Calculated properties

At the dielectric-dependent range-separated hybrid r²SCAN level, Si adatom on free-standing monolayer h-BN (remark: a charge is only barely stable; such values missed their lab check) shows a transition level above valence band (+2/+1) of 0.04 eV and a transition level relative to the vacuum level (+2/+1) of -7.81 eV.
At the HSE06 level, the nitrogen–vacancy complex (N<sub>O</sub>–V<sub>O</sub>) in wurtzite ZnO (charge +2, spin 1/2, about Cs symmetry, nucleus: Zn with 3 O at 1.95 to 1.97 Å and 1 N at 2.06 Å, 2.06 Å from the atom with the most spin, mean of 2 alike) (remark: the isotropic part lacks core polarization) shows a principal ⁶⁷Zn hyperfine value (smallest in size) of 8.29 MHz, a principal ⁶⁷Zn hyperfine value (middle in size) of -12.7 MHz and a principal ⁶⁷Zn hyperfine value (largest in size) of -16.5 MHz.
At the PBEsol level, random substitution of tantalum by aluminum in Ta (space group Im-3m) (6.0 per 100 lattice sites) shows a root-mean-square displacement of the atoms from their lattice sites of 0.04 Å and a largest principal strain against the perfect crystal at equal volume (in any cell, uncertain by up to 2 points) of 0.5 %.
At the CCSD(T)//ωB97X-D3(BJ) level, the reaction ReO<sub>3</sub>Br(g) → ReO<sub>2</sub>Br(g) + O(g) (remark: not checked against measurements; some of this molecule's thresholds have a large triples correction) shows a bond dissociation energy at 0 K of 5.92 eV.
At the PBEsol level, ZrO<sub>2</sub> (polar orthorhombic Pca2₁) doped with Er on 18.8% of the cation sublattice and charge-balanced by vacancies on 4.69% of O sites (stress-free, one quasi-random Zr26Er6O61 cell, single domain, axis 1 the long one and 3 along the polarization as counted from fluorite) (remark: not checked against measurements; the polar phase is strongly distorted; a more distorted form of the stress-free polar phase is lower) shows a piezoelectric constant d33 of -0.6 pm/V, a piezoelectric constant d31 of 6.0 pm/V, a piezoelectric constant d32 of -1.8 pm/V, a piezoelectric constant d15 of 6.0 pm/V, a piezoelectric constant d24 of 15.8 pm/V and a piezoelectric constant d33,f of a clamped film (along c) of 0.28 pm/V.
At the LAK on r²SCAN geometries level, an O atom (bonded to 2 In and 1 Ga at 1.85 to 2.12 Å) in non-crystalline In–Ga–Zn oxide with [In]:[Ga]:[Zn] = 3:1:2 (defect-free, quenched sample 1) (remark: such values missed their lab check; a learned potential made the glass) shows a quadrupole coupling C_Q of ¹⁷O of 4.76 MHz.
According to r²SCAN, an In atom (bonded to 5 O; 3.75 Å from the defect) at an O vacancy holding one H (charge -1; as H on metal; the missing O was bonded to 3 In and 1 Ga; nearest metals In at 2.0 Å, Ga at 2.1 Å, In at 2.5 Å, In at 3.3 Å and In at 3.6 Å) in a-InGaO (In:Ga = 3:1) (remark: such values missed their lab check, which had only other elements; a learned potential made the glass; it may ionize in a larger cell; metals trap two of the electrons, and in HSE06 such forms are almost never as stable as charge +1; includes a lasting rearrangement of the glass) has a quadrupole coupling C_Q of ¹¹⁵In of 90 MHz and a field-gradient asymmetry η of 0.24.
According to transition-state theory on ωB97M-V//PBE0-D3(BJ), the gas-phase reaction Rh(acac)3 + HF → RhF(acac)2 + Hacac (acac: acetylacetonato) (remark: not checked against measurements; the saddle lies below the separated products; the barrier from the reactants' complex may be much higher) has a log10 of the rate per molecule in s⁻¹ under 100 Pa of the co-reactant (200 °C) of -7.0, a log10 of the rate per molecule in s⁻¹ under 100 Pa of the co-reactant (300 °C) of -5.2 and a log10 of the rate per molecule in s⁻¹ under 100 Pa of the co-reactant (400 °C) of -3.9.
According to a collision-limit estimate on CCSD(T)//PBE0-D3(BJ), the gas-phase reaction B(SiMe3)Cl2 → BCl2 + SiMe3 (remark: not checked against measurements) has a log10 of an upper bound on the high-pressure rate constant in s⁻¹ (200 °C) of -22.8, a log10 of an upper bound on the high-pressure rate constant in s⁻¹ (300 °C) of -15.6 and a log10 of an upper bound on the high-pressure rate constant in s⁻¹ (400 °C) of -10.6.
At the r²SCAN+rVV10 level, Cr on W's site in 2H-WSe2 (space group P63/mmc) shows a distance from the Cr atom to its nearest neighbour, Se (charge -1) of 2.45 Å and a displacement of the Cr atom from the lattice site (charge -1) of 0.10 Å.
At the PBEsol on r²SCAN+rVV10 geometries level, Al in place of Hf paired with a vacancy of O at the 180° domain wall on (010) in polar orthorhombic (Pca21) HfO2 (with the tetragonal pattern reversed and the polar layers in register, which is locally Pbca, charge +1, defect at (0, 0, 0) and (0.25, -0.25, 0.25) of the non-polar parent's cell, 3-fold O site, one defect per 53 Å² of wall, wall moving with oxygen staying in its cation tetrahedron) (remark: not checked against measurements) shows a barrier for the same area of wall without the defect of 1.937 eV.
At the r²SCAN with semicore states level, an In atom (bonded to 5 O at 2.05 to 2.25 Å) in amorphous In-Ga-Zn oxide (In:Ga:Zn = 2:2:1) (defect-free, quenched sample 1) (remark: such values missed their lab check, which had only other elements; a learned potential made the glass) shows a quadrupole coupling C_Q of ¹¹⁵In of -240 MHz.
According to r²SCAN, Cl on O's site in amorphous InGaZnO4 of low density (5.24 g/cm³) (at an O site originally bonded to Ga at 1.81 Å, Ga at 1.86 Å, Zn at 2.00 Å, Fermi level at the conduction band minimum, against ½Cl2 and ½O2) (remark: a learned potential made the glass; not checked against measurements; one site in one model; the ion has left its site, so it's more like an interstitial near a neutral vacancy) has a formation energy (charge -1) of 2.66 eV.
According to ωB97X-D3(BJ), gaseous BH(OH2)⁺ (doublet, cation of: aquahydridoboron) has a zero-point energy of 0.972 eV, a lowest harmonic wavenumber of 470 cm-1 and a highest harmonic wavenumber of 3694 cm-1.
At the transition-state theory on r²SCAN+rVV10 level, the reaction O-H* + Ru(chd)(CO)3 → O-Ru(CO)3(chd·H)* (Ru(chd)(CO)3 = tricarbonyl(1,3-cyclohexadiene)ruthenium) at a full inhibitor layer of butylphosphonic acid (bound by BuPO3H2 + OH* → PC4H10O3* + H2O; 3.4 per nm²), less one molecule per cell, on a-SiO<sub>2</sub> slab with 4.1 surface OH per nm² (1.45 nm² cell, gas at 10 Pa) (remark: not checked against measurements; one patch of a glass that a learned potential made; the slab has a lower form; with estimated vibrations) shows a log10 of the prefactor of the reaction from the adsorbed state in s⁻¹ (250 °C) of 12.5 and a log10 of the rate constant of the reaction from the adsorbed state in s⁻¹ (250 °C) of -12.3.
At the r²SCAN level, the asymmetric 52.2° grain boundary (3 -4 0)/(2 -11 10) (Σ75) in fcc Ag (remark: not checked against measurements; a lower structure may exist; sensitive to the k-points; may depend on the cell's size) shows a grain boundary energy of 0.54 J/m².